DFT results

## NbAl₃ (I4/mmm, #139), substitutional copper impurity at the aluminum site (CuAl), the 2b Al site, D022 structure
RPBE results
remark: not checked against measurements
defect formation energy relative to the lowest-energy Cu site at the Al-rich limit where a native defect becomes spontaneous: 1.18 eV
defect formation energy relative to the lowest-energy Cu site at the Nb-rich limit where a native defect becomes spontaneous: 0.19 eV
formation energy relative to the most stable Cu site, at the midpoint of the chemical potential range: 0.19 eV

## two-atom system of uncharged Al and Br in free space, lowest electronic state found, relative to the separate atoms
scalar-relativistic CCSD(T) results
remark: not checked against measurements
interatomic potential at 0.5 Å: 940.4 eV
interatomic potential at 0.6 Å: 542.0 eV
interatomic potential at 0.7 Å: 314.7 eV
interatomic potential at 0.8 Å: 192.8 eV
interatomic potential at 0.9 Å: 124.8 eV
interatomic potential at 1 Å: 83.73 eV

## single Ru atom adsorbed on Cu(100) with 1/4 of the top-layer Cu atoms replaced by Ru
transition-state theory on r2SCAN+rVV10 with PBEsol's prefactor results
remark: not checked against measurements; the slab's magnetism may be an artefact; the added element's arrangement is assumed; the prefactor is assumed, and may be tenfold off
rate per path of the adatom exchange mechanism with a surface-layer atom at 25 °C: 2.1e+06 s⁻¹
rate per path of the adatom exchange mechanism with a surface-layer atom at 100 °C: 4e+07 s⁻¹
rate per path of the adatom exchange mechanism with a surface-layer atom at 250 °C: 1.1e+09 s⁻¹
rate per path of the adatom exchange mechanism with a surface-layer atom at 400 °C: 7.3e+09 s⁻¹

## α-quartz SiO₂, vacancy–carbon complex (VSi–CSi), charge -3, spin 1/2, about C1 symmetry, nucleus: O with 2 Si at 1.59 to 1.64 Å, 4.84 Å from the atom with the most spin
r2SCAN on HSE06 geometries results
remark: HSE06, which gave the structure, may spread the hole too far
¹⁷O quadrupolar coupling constant C_Q: -5.24 MHz
site spin magnetisation (Voronoi-cell integration): 0.018 electrons

## hydroxylated monoclinic ZrO2(-111), with 4.5 bridging OH per nm², reaction [C6H5N]H* + HfCl4 → [C6H5N]HfCl3* + HCl at a full inhibitor layer of aniline (bound by aniline + OH* → C6H6N* + H2O; 2.3 per nm²), 1.33 nm² cell
rev-vdW-DF2//r2SCAN+rVV10 results
remark: not checked against measurements
ΔE, separated reactants → separated products: -0.63 eV

## TiSi₂ (Fddd, #70), one S atom captured by the Ti monovacancy, S next to 4 Ti and 6 Si, one Si atom moved from its own site to a site of Ti
PBEsol on rescaled r2SCAN geometries results
remark: not checked against measurements
binding energy of interstitial sulfur to the vacancy excluding ZPE (positive for attraction): 2.66 eV
E_b(S–vacancy) for interstitial S (positive = bound, incl. r²SCAN ZPE): 2.66 eV

## wurtzite AlN with Sr on 12.5% of the cation sites and Si on 12.5% of the cation sites, stress-free, one quasi-random Al36Sr6Si6N48 cell
LDA results
remark: the same calculation in r2SCAN+rVV10 missed its lab check
high-frequency dielectric constant perpendicular to the c axis: 4.95
ε_∞,∥: 5.02

## 4H-SiC (P63mc), interstitial Mo, net spin 1 μB at charge +1 and 0 μB at charge 0
r2SCAN results
remark: such energies were too low in their lab check
vertical emission energy for radiative electron capture at charge state +1: 0.74 eV
vertical defect-to-conduction-band transition energy, initial charge 0: 1.48 eV
vertical photoluminescence energy for hole capture at charge 0: 1.12 eV
vertical photoionization energy for hole emission from charge state +1: 1.87 eV

## (110)-oriented Si slab with each top Si atom singly terminated by H, recoil ejection of SiH from the surface, kick 25° from the outward normal at a random open azimuth to the group SiH as a whole, which has 3 Si-Si bonds to the surface and whose Si lies 1.22 Å below the highest atom, 1.25 nm² cell at 0 K
HSE06 on r2SCAN geometries results
remark: the same calculation in r2SCAN missed its lab check on differences between elements' cohesive energies
ΔE for removal of neutral SiH to infinity (all atoms frozen): 7.37 eV

## SiO₂/Si(001) stack compressed biaxially by 1.5%, Si atom (bonded to 2 O at 1.65 Å and 2 Si at 2.31 to 2.37 Å; 0.7 Å into the amorphous SiO2 from the interface) in a stack
PBEsol ΔSCF on HSE06 geometries results
remark: atoms' shifts narrowly missed their lab check; one small model of the interface; the frozen core made Si's shifts 12% too large in test molecules; includes this model's interface dipole
ΔE_B(Si 2p) referenced to the average line position inside the silicon: 1.71 eV
initial-state Si 2p core-level shift with respect to the average line position in the Si interior: 0.98 eV
Si 2p binding-energy shift due to final-state effects (reference: average line inside the silicon): 0.73 eV

## amorphous indium-gallium oxide (3:1 In:Ga), O atom (of a hydroxyl; neighbours In at 2.17 Å (which has 5 O), In at 2.32 Å (6 O), In at 2.37 Å (6 O); H at 0.978 Å; 0.98 Å from the defect) at interstitial H (charge -1; as a hydroxyl; nearest metals In at 2.6 Å, In at 2.7 Å, In at 2.8 Å, In at 2.9 Å and In at 3.1 Å)
r2SCAN ΔSCF results
remark: a learned potential made the glass; it may ionize in a larger cell; metals trap two of the electrons, and in HSE06 such forms are almost never as stable as charge +1; without the cell's charged background, about 0.2 eV higher per unit of positive charge
O 1s XPS binding energy shift vs. the mean over O atoms in the defect-free film: 1.71 eV

## CaF₂ (Fm-3m, #225), fluorite-type structure, in tension along [110], other stresses relaxed
RPBE results
remark: not checked against measurements; in r2SCAN an instability sets in before the peak
ε_eng at peak tensile stress: 25 %

## amorphous Ga-Zn oxide (Ga:Zn = 1:2), O atom (bonded to 3 Zn; to 4 Zn without the defect; 3.41 Å from the defect) at an O vacancy (charge +2; the missing O was bonded to 1 Ga and 3 Zn; nearest metals Ga at 2.1 Å, Zn at 2.2 Å, Zn at 2.4 Å, Zn at 3.1 Å and Zn at 3.1 Å)
HSE06 on r2SCAN geometries results
remark: such values missed their lab check; a learned potential made the glass; the sign means little, as η is near 1
oxygen-17 quadrupolar coupling C_Q: -3.81 MHz

## reaction Ni(EtCp)2(g) + 3 AlH(CH3)2(g) → NiAl(s) + 2 Al(CH3)3(g) + 2 cyclo[C(CHCH3)CHCHCHCH](g) + 5/2 H2(g)
ωB97M-V with measured sublimation enthalpies and rev-vdW-DF2's formation energy of the solid results
remark: this method missed its lab check
298 K reaction enthalpy: -0.97 eV

## the reaction CH3C(CH)O* → CH3CO* + CH* on Ru(0001)
harmonic transition-state theory on RPBE//rev-vdW-DF2 results
decadic logarithm of the forward rate coefficient in s⁻¹ at 200 °C: 6.4
decadic logarithm of the forward rate coefficient in s⁻¹ at 300 °C: 7.4
decadic logarithm of the forward rate coefficient in s⁻¹ at 400 °C: 8.1
log10(k_rev/s⁻¹) at 300 °C, per site at unit coverages: 5.0

## a-In–Ga–Zn–O with cation ratio In:Ga:Zn = 4:2:3, O atom (bonded to 4 In; 2.49 Å from the defect) at an O vacancy holding one H (charge -1; as H on metal; the missing O was bonded to 3 In; nearest metals In at 1.4 Å, In at 2.1 Å, In at 2.3 Å, Zn at 2.9 Å and Zn at 3.3 Å)
HSE06 on r2SCAN geometries results
remark: such values missed their lab check; a learned potential made the glass; it may ionize in a larger cell; metals trap two of the electrons, and in HSE06 such forms are almost never as stable as charge +1
oxygen-17 quadrupolar coupling C_Q: 2.55 MHz